First-principles data

## HfRhGa (space group P-62m)
DFT (r2SCAN) results
avg. Bader charge (Hf): 1.66 e
avg. Bader charge (Rh): -1.52 e
avg. Bader charge (Ga): -0.14 e

## Sr2PtZn2 (space group C2/m)
DFT (r2SCAN) results
avg. Bader charge (Sr): 1.30 e
avg. Bader charge (Pt): -1.62 e
avg. Bader charge (Zn): -0.49 e

## Ca12MgCu5 (space group Immm, orthorhombic)
DFT (r2SCAN) results
avg. Bader charge (Ca): 1.07 e
avg. Bader charge (Mg): -2.45 e
avg. Bader charge (Cu): -1.97 e

## C4H4ClN3 (space group P2_1/c, monoclinic)
r2SCAN+rVV10 results
avg. Bader charge (C): 0.76 e
avg. Bader charge (H): 0.29 e
avg. Bader charge (N): -1.31 e
avg. Bader charge (Cl): -0.26 e

## HgNpVI6 (space group P312, trigonal)
r2SCAN+U+rVV10 results
avg. Bader charge (Hg): 0.01 e
avg. Bader charge (Np): 1.88 e
avg. Bader charge (V): 1.24 e
avg. Bader charge (I): -0.52 e

## Ni2Mn3Fe(PO4)6 (space group P1, triclinic)
r2SCAN+U results
avg. Bader charge (Ni): 1.46 e
avg. Bader charge (Mn): 2.09 e
avg. Bader charge (Fe): 2.07 e
avg. Bader charge (P): 3.90 e
avg. Bader charge (O): -1.45 e

## CsRuOsO6 (space group Imma, orthorhombic)
DFT (r2SCAN) results
avg. Bader charge (Cs): 0.92 e
avg. Bader charge (Ru): 2.12 e
avg. Bader charge (Os): 2.67 e
avg. Bader charge (O): -0.95 e

## FeRh4ZnGa2 (space group P4/mmm)
DFT (r2SCAN) results
avg. Bader charge (Fe): 0.77 e
avg. Bader charge (Rh): -0.62 e
avg. Bader charge (Zn): 0.51 e
avg. Bader charge (Ga): 0.60 e